Calculated properties

shorted metal-ferroelectric-metal structure of Pca2_1 Hf<sub>0.5</sub>Zr<sub>0.5</sub>O<sub>2</sub>(001) with Mo(110) as top and bottom electrodes, 8 cation planes thick, ordered alloy, bcc Mo strained to fit the film, abrupt single-domain model, polarization counted from cubic fluorite, with 1/2 H added for each outermost cation at its top interface, at the bottom electrode by TASK on r2SCAN+rVV10 geometries (remark: the same calculation in r2SCAN+rVV10 missed its lab check; includes any change in the interface's bonding) → change in the electron barrier on polarization switching (pointing away from the electrode minus toward it) 0.14 eV
a shorted capacitor of polar (Pca21) Hf0.5Zr0.5O2 (001) between W(110) electrodes, 8 cation planes thick, ordered alloy, at -1% biaxial strain, bcc W strained to fit the film, abrupt single-domain model, polarization counted from cubic fluorite by TASK on r2SCAN+rVV10 geometries (remark: the same calculation in r2SCAN+rVV10 missed its lab check; includes any change in the interface's bonding) → change in the electron barrier on polarization switching (pointing away from the electrode minus toward it) -0.43 eV
Mo(110)/wz-Al<sub>0.67</sub>Sc<sub>0.33</sub>N(0001)/Mo(110) heterostructure under short-circuit conditions, 8 cation planes thick, ordered alloy with zigzag chains of the rarer cation, bcc Mo strained to fit the film, abrupt single-domain model, with 1/3 N removed and 1/3 O added for each outermost cation at its top interface, at the bottom electrode by TASK on r2SCAN+rVV10 geometries (remark: the same calculation in r2SCAN+rVV10 missed its lab check; includes any change in the interface's bonding) → change in the electron barrier on polarization switching (pointing away from the electrode minus toward it) -0.44 eV
metal-ferroelectric-metal stack of (001)-oriented P4mm PbTiO<sub>3</sub> and Al(001) electrodes at zero bias, 16 cation planes thick, ending in TiO2 below and PbO above, fcc Al strained to fit the film, abrupt single-domain model, at the top electrode by r2SCAN+rVV10 (remark: this method missed its lab check; carriers spilled into the film in r2SCAN+rVV10, so barriers and fields reflect a pinned band edge, not the interface; an electrode reconstructed; sensitive to the k-mesh; includes any change in the interface's bonding) → change in the electron barrier on polarization switching (pointing away from the electrode minus toward it) -0.07 eV, effective screening length -0.004 Å
zero-bias junction of w-Ga<sub>0.67</sub>Sc<sub>0.33</sub>N(0001) with Si-terminated NiSi<sub>2</sub>(111) on both sides, 8 cation planes, ordered alloy with zigzag chains of the minority cation, fluorite-type NiSi<sub>2</sub> strained to the film, abrupt single-domain model by r2SCAN+rVV10 (remark: this method missed its lab check; includes any change in the interface's bonding) → change in the electron barrier on polarization switching (pointing away from the electrode minus toward it) 0.04 eV, effective screening length 0.002 Å
a shorted capacitor of polar (Pca21) Hf0.5Zr0.5O2 (001) between TiC(110) electrodes, 8 cation planes thick, ordered alloy, rock-salt TiC strained to fit the film, single domain, polarization counted from cubic fluorite by LDA on r2SCAN+rVV10 geometries (remark: the same calculation in r2SCAN+rVV10 missed its lab check; an electrode reconstructed; an interface reacted; includes any change in the interface's bonding) → change in the electron barrier on polarization switching (pointing away from the electrode minus toward it) 0.51 eV
polar o-phase (Pca21) Hf<sub>0.5</sub>Zr<sub>0.5</sub>O<sub>2</sub>(001) with RuAl(110) top and bottom contacts shorted together, 8 cation planes thick, ordered alloy, CsCl-type RuAl strained to fit the film, abrupt single-domain model, polarization counted from cubic fluorite, with 1/2 F added for each outermost cation at its top interface, at the bottom electrode by TASK on r2SCAN+rVV10 geometries (remark: the same calculation in r2SCAN+rVV10 missed its lab check; includes any change in the interface's bonding) → change in the electron barrier on polarization switching (pointing away from the electrode minus toward it) -0.03 eV
a shorted capacitor of polar (Pca21) HfO2 (001) between Mo(110) electrodes, 8 cation planes thick, bcc Mo strained to fit the film, abrupt single-domain model, polarization counted from cubic fluorite, with 1 O added for each outermost cation at its top interface, at the bottom electrode by r2SCAN+rVV10 (remark: this method missed its lab check; includes any change in the interface's bonding) → change in the electron barrier on polarization switching (pointing away from the electrode minus toward it) -0.45 eV, effective screening length -0.036 Å